| formula | space group | method | bulk modulus K [GPa] |
|---|---|---|---|
| As₂O₂S | No. 1 | r²SCAN+rVV10 | 19 |
| Sc₂NbC₃ | No. 71 | r²SCAN | 208 |
| Ba₅YO₆ | No. 12 | r²SCAN | 82 |
| CsCu₃S₂ | No. 164 | r²SCAN | 19 |
| TiFe₄Co₂Al₂Si₃ | No. 164 | r²SCAN | 242 |
| Ta3VB8 | P6/mmm | r²SCAN | 290 |
| Be5Te3Se2 | I-4m2 | r²SCAN | 66 |
| NaW3O8 | Amm2 | r²SCAN | 216 |
| Ta₂V₃Ge | No. 63 | r²SCAN | 203 |
| ScMo₂C₃ | No. 194 | r²SCAN | 286 |
| Cs₄In₂BiSb₃ | No. 63 | r²SCAN+rVV10 | 13 |
| LaFe₆Ni₂TlSb₂₄ | No. 148 | r²SCAN | 92 |
| CuTiO₃ | No. 9 | r²SCAN+U | 162 |
| SrAgCuSiTe4 | P31 | r²SCAN | 36 |
| NaCaSnBrCl₄ | No. 14 | r²SCAN+rVV10 | 24 |
| Pt₅AsSe₃ | No. 7 | r²SCAN | 148 |